DFT results

HSE06 hybrid DFT run on C11H14N4 in P-1 finished: calculated band gap = 4.4 eV
HSE06 hybrid DFT run on orthorhombic ScPdP in Pnma finished: calculated band gap = 0.0 eV
HSE06 hybrid DFT run on Sr2MgPaS5 in Cmc21 finished: calculated band gap = 1.8 eV
r²SCAN+U run on CeYbAl2O6 in Imm2 finished: calculated band gap = 0.0 eV
HSE06 hybrid DFT run on rhombohedral K3Tl3HgBr8 in R-3m finished: calculated band gap = 3.0 eV
HSE06 hybrid DFT run on triclinic C6H13Cl2CoN5O4 in P-1 finished: calculated band gap = 3.0 eV
HSE06 hybrid DFT run on rhombohedral Bi2ZnPdO6 in R3 finished: calculated band gap = 1.8 eV
HSE06 hybrid DFT run on C15H15IN2O4 in Cc finished: calculated band gap = 3.3 eV
r²SCAN+rVV10 run on triclinic C8H8ClN3S in P-1 finished: calculated band gap = 2.6 eV
r2SCAN meta-GGA run on orthorhombic AgInGeS3 in Cmcm finished: calculated band gap = 1.2 eV
r²SCAN+rVV10 run on rhombohedral Y2PtTe in R-3m finished: calculated band gap = 0.0 eV
HSE06 hybrid DFT run on monoclinic CrNp2Cl8 in C2/m finished: calculated band gap = 2.8 eV
HSE06 hybrid DFT run on orthorhombic CaLa3VO8 in Cmcm finished: calculated band gap = 4.0 eV
r²SCAN+U run on monoclinic MgMn4O8 in C2/m finished: calculated band gap = 1.3 eV
r2SCAN meta-GGA run on hexagonal Sc2RhSi3 in P63/mmc finished: calculated band gap = 0.0 eV
HSE06 hybrid DFT run on tetragonal LaCuOS in P4/nmm finished: calculated band gap = 2.9 eV [experiment: band gap 3.14 eV (tetragonal, direct)]